Computed values

GFN1-xTB (tight binding) run on cubic CN3Ti4 (#221), at 5 GPa finished: lowest zone-center optical phonon frequency (negative if imaginary) = 215.3 1/cm